First-principles data

PBEsol+DMFT run on Ti4CrN5 in I4/mmm, (001) surface, 10.4 Å film (remark: not the ground state) finished: largest lasting moment of a d shell in the paramagnet = 2.282 μB, largest instantaneous moment of a d shell = 2.728 μB